Task: estimate the r2SCAN+rVV10 result for a proton bound to O at the 180° domain wall on (100) in polar orthorhombic (Pca21) Hf0.5Zr0.5O2 (with the tetragonal pattern reversed and the polar layers in register, cations ordered in planes that alternate along c, charge +1, defect at (0.25, 0.75, 0.25) of the non-polar parent's cell, 3-fold O site, one defect per 51 Å² of wall, wall moving with oxygen crossing the cation plane) (remark: not checked against measurements; uncorrected for its images' field, which can attract the wall).
Answer: barrier for the wall to step through the defect (easier direction) 0.014 eV, barrier for the wall to step through the defect (harder direction) 0.239 eV, highest overall climb for the wall to pass the defect (easier direction) 0.463 eV and highest overall climb for the wall to pass the defect (harder direction) 0.477 eV

Q: What does r²SCAN give for an O atom (bonded to 1 In, 1 Ga and 1 Zn; 2.89 Å from the defect) at interstitial H (charge -1; as H on metal; nearest metals In at 1.9 Å, In at 2.1 Å, Ga at 3.1 Å, Ga at 3.1 Å and Zn at 3.4 Å) in low-density amorphous InGaZnO4 (5.24 g/cm³) (remark: such values missed their lab check; a learned potential made the glass; usually not the lowest form at this charge)?
A: The quadrupole coupling C_Q of ¹⁷O is 4.25 MHz and the field-gradient asymmetry η is 0.63.

Task: estimate the HSE06 on r2SCAN geometries result for an O atom (bonded to 4 In; 3.30 Å from the defect) at interstitial H (charge +1; as a hydroxyl; nearest metals In at 2.6 Å, In at 2.6 Å, In at 2.7 Å, In at 3.2 Å and In at 3.5 Å) in amorphous In-Ga-Zn oxide (In:Ga:Zn = 4:1:1) (remark: such values missed their lab check; a learned potential made the glass; the structure isn't a minimum in HSE06).
Answer: quadrupole coupling C_Q of ¹⁷O -1.62 MHz

Q: What does harmonic transition-state theory on r2SCAN+rVV10//rev-vdW-DF2 give for the reaction MoOF* → MoF* + O* on Mo(111) (remark: the same calculation in rev-vdW-DF2 missed its lab check on barriers)?
A: The log10 of the forward rate constant in s⁻¹ (200 °C) is 3.7, the log10 of the forward rate constant in s⁻¹ (300 °C) is 5.4, the log10 of the forward rate constant in s⁻¹ (400 °C) is 6.5 and the log10 of the backward rate constant in s⁻¹ (300 °C, per site at unit coverages) is 6.8.

Q: What does B2GP-PLYP-D3(BJ)//ωB97X-D3(BJ) give for gaseous CoF3 (name: cobalt trifluoride) (remark: not checked against measurements; a ground state's spin is unsure)?
A: The adiabatic ionization energy is 13.10 eV.

Q: What does r2SCAN molecular dynamics give for one impact of a neutral 30 eV Ar atom on graphite(0001) surface (incident along the normal, aimed at a point 0.1 Å from the middle of the widest gap between the top atoms, on a line that passes 1.32 Å from C at the top and 1.36 Å from C at the top, slab at 0 K, depths below the host's highest atom, negative above it) (remark: one trajectory, not a mean)?
A: The kinetic energy of the slab (at 1.1 fs) is 0.00 eV, the kinetic energy of the slab (at 6.5 fs) is 0.00 eV, the kinetic energy of the slab (at 12 fs) is 0.08 eV, the kinetic energy of the slab (at 18.4 fs) is 2.05 eV, the kinetic energy of the slab (at 20 fs) is 3.37 eV and the kinetic energy of the slab (at 43.9 fs) is 9.49 eV.

Task: estimate the GGA-PBEsol result for the polar Pca2₁ phase of ZrO2 with 6.25 cat.% Ti ((111) film at -1% biaxial strain, one quasi-random Zr30Ti2O64 cell, single domain, axis 1 the long one and 3 along the polarization as counted from fluorite) (remark: not checked against measurements).
Answer: elastic constant C44 81 GPa, elastic constant C55 85 GPa and elastic constant C66 123 GPa

Task: estimate the r²SCAN result for Al-site Mn in TiAl3 (titanium trialuminide) in No. 139 (the lowest of the inequivalent sites).
Answer: Bader charge of Mn -0.50 e, magnetic moment of Mn 3.53 μB, relaxation volume 0.3 Å³, shortest Mn-Al distance 2.68 Å and shortest Mn-Ti distance 2.87 Å

Task: estimate the r2SCAN+rVV10 result for a surface Cu atom (bonded to 9 Cu, and to N of the adsorbate; 0.2 Å above the adsorbate-free surface's top heavy atom) beside intact adsorbed imidazole on clean Cu(111) (coverage 1.14 per nm²).
Answer: shortest bond length Cu-Cu 2.55 Å, longest bond length Cu-Cu 2.60 Å and bond length Cu-N (to the adsorbate) 2.01 Å

Q: What does HSE06 ΔSCF on r2SCAN+rVV10 geometries give for a Cl atom (bonded to Mo; one of 2 alike) of intact adsorbed MoO2Cl2 on OH- and H-passivated Si(100)-2×1 (one of each per dimer, OH lining one side of the row and H the other) (coverage 0.85 per nm²) (remark: not checked against measurements; at best metastable, as a reacted form is lower; less sure, as electrons probably drifted into a level that the hole pulls down)?
A: The core-level Cl 2p3/2 binding-energy shift (relative to Cl bonded to Mo in gaseous MoO2Cl2) is -2.78 eV.

Task: estimate the scalar-relativistic r2SCAN result for the isolated neutral Si–Si diatomic system (lowest electronic state found, spin-unrestricted).
Answer: net number of unpaired spins (0.15 Å apart) 2, net number of unpaired spins (0.2 Å apart) 2, net number of unpaired spins (0.25 Å apart) 2, net number of unpaired spins (0.4 Å apart) 2, net number of unpaired spins (0.45 Å apart) 2 and net number of unpaired spins (0.6 Å apart) 0.00

Task: estimate the r2SCAN+rVV10 result for the reaction aniline → C6H6N* + H* (by C-H scission) on clean Co(0001) (0.84 nm² cell).
Answer: Bader charge of the reacting Co atom at the transition state 0.06 e, Bader charge of the reacting C atom at the transition state -0.27 e and Bader charge of the reacting H atom at the transition state -0.10 e

Q: What does LAK give for an O vacancy in an Pt(111)/monoclinic HfO2(010)/Pt(111) stack (4.5 Å from the electrode's outer plane at interface 2, in the monoclinic HfO2, at a site bonded to 3 Hf, 9.4×10¹³ per cm²) (remark: one site in one model; includes a wider rearrangement of the stack; run without spin; not checked against measurements)?
A: The formation energy at the electrode's Fermi level (against O2 molecules) is 4.53 eV, the scavenging energy to move this site's O into the electrode (negative if favourable) (between the electrode's inner atoms) is 5.80 eV and the energy to move this site's O to the nearer interface (negative if favourable) is 2.05 eV.

Task: estimate the DD-r2SCAN result for H in an interstitial position in 2H-aluminium nitride (net spin 0 μB at charge +1 and 1 μB at charge 0, in a metastable form at charge +1) (remark: one charge is never the lowest (negative U)).
Answer: transition level above valence band (+1/0) 4.42 eV and transition level below conduction band (+1/0) 2.23 eV

Task: estimate the r2SCAN ΔSCF result for an In atom (with a share of the trapped electrons; neighbours O at 2.08, 2.21, 2.26, 2.28 and 2.37 Å; nearest metal Ga at 2.80 Å; 1.86 Å from the defect) at an O vacancy (charge 0; the missing O was bonded to 1 In, 1 Ga and 2 Zn; nearest metals Ga at 1.7 Å, In at 1.9 Å, Zn at 2.0 Å, Zn at 2.6 Å and Ga at 2.8 Å) in a-In–Ga–Zn–O with cation ratio In:Ga:Zn = 2:1:3 (remark: not checked against measurements; a learned potential made the glass; it may ionize in a larger cell).
Answer: core-level In 3d binding-energy shift (relative to its element's mean in the defect-free film) -0.64 eV

Q: What does HSE06 (partly with r2SCAN force constants) + T-matrix and Boltzmann transport give for the O vacancy in tetragonal germanium(IV) oxide (charge +2, no free-carrier scattering, 1e20 defects/cm³) (remark: the same calculation in r2SCAN missed its lab check on dopants that give free carriers; the defect's scattering is probably a little low; a lower structure may have been missed; this charge state may not be the stable one)?
A: The mean phonon-defect scattering rate (1.5 THz) is 0.56 ns⁻¹, the mean phonon-defect scattering rate (2 THz) is 2.0 ns⁻¹, the mean phonon-defect scattering rate (3 THz) is 13 ns⁻¹, the mean phonon-defect scattering rate (4 THz) is 77 ns⁻¹, the mean phonon-defect scattering rate (6 THz) is 49 ns⁻¹ and the mean phonon-defect scattering rate (8 THz) is 95 ns⁻¹.

Q: What does CCSD(T) with measured sublimation enthalpies and rev-vdW-DF2's formation energy of the solid give for the reaction IrH(PF3)4(g) + AlH(CH3)2(g) → IrAl(s) + 4 PF3(g) + 2 CH4(g)?
A: The reaction enthalpy at 298 K is -0.88 eV.

Q: What does GGA-PBEsol give for the band of the O-H stretch of weakly hydrogen-bonded OH bonded to Si (2 modes per cell) at the reacting site after the step O-H* + Si(nPr)(OMe)3 → O-Si(nPr)(OMe)2* + MeOH on α-cristobalite SiO2(101) surface with 4.9 single silanol groups per nm² (1.6 nm² cell) (remark: such values missed their lab check in r2SCAN+rVV10; the product may have lower forms)?
A: The harmonic wavenumber (intensity-weighted mean) is 3555 cm-1.

Q: What does ωB97M-V//ωB97X-D3(BJ) give for the gas-phase ion-pair formation e⁻ + Ru(allyl)2(CO)2 → Ru(allyl)2(CO)⁻ + CO⁺ + e⁻ (remark: not checked against measurements)?
A: The thermochemical threshold energy at 0 K is 14.93 eV.

Task: estimate the transition-state theory on optB88-vdW//r2SCAN+rVV10 result for the reaction Si(OH)(OtBu)3 → C12H27O4Si* + H* (by C-H scission; Si(OH)(OtBu)3 = tris(tert-butoxy)(hydroxy)silane) on clean W(110) (1.13 nm² cell, gas at 10 Pa) (remark: r2SCAN+rVV10 missed its lab check on sticking probabilities; crowded by its periodic images; the adsorbed molecule has a nearly broken bond; with estimated vibrations).
Answer: Arrhenius activation energy of the reaction from the adsorbed state (250 °C) 0.47 eV and log10 of the rate constant of the reaction from the adsorbed state in s⁻¹ (250 °C) 8.2

Q: What does HSE give for A15 Mo3Pt (r2SCAN structure) (remark: the lattice has imaginary phonons at 295 K in one or more functionals)?
A: The mean Fermi velocity is 5.08 ×10⁵ m/s.

Task: estimate the rev-vdW-DF2//r2SCAN+rVV10 result for the reaction Zr* + 4 F* + 4 CF3COOH(g) → Zr vacancy + Zr(CF3COO)4(g) + 4 HF(g) at a top Zr atom (originally bonded to 6 F) on β-phase ZrF4(100) (1.54 nm² cell) (remark: r2SCAN+rVV10 missed its lab check on which materials etch).
Answer: overall reaction energy per atom removed 3.59 eV

Q: What does binary-encounter-Bethe (BEB) theory on Hartree-Fock orbitals with an ωB97M-V threshold give for gaseous Rh(dmae)2 (name: bis(2-dimethylaminoethoxo)rhodium) (remark: not checked against measurements; Hartree-Fock's electronic state may differ from DFT's)?
A: The electron-impact ionization rate coefficient (Maxwellian electrons, kT = 2 eV) is 8.6e-16 m³/s, the electron-impact ionization rate coefficient (Maxwellian electrons, kT = 3 eV) is 6.1e-15 m³/s, the electron-impact ionization rate coefficient (Maxwellian electrons, kT = 5 eV) is 3.9e-14 m³/s and the electron-impact ionization rate coefficient (Maxwellian electrons, kT = 10 eV) is 2.1e-13 m³/s.

Task: estimate the r2SCAN+rVV10 result for V_O at the 180° (100) domain wall in orthorhombic Pca2_1 ZrO2 (with the tetragonal pattern kept and the polar layers in register, charge 0, defect at (0.25, 0.75, 0.25) of the non-polar parent's cell, 3-fold O site, one defect per 51 Å² of wall) (remark: not checked against measurements; the wall slides freely from some places; the fixed cell favours places midway through a step).
Answer: binding energy to the wall (positive if they attract) 0.182 eV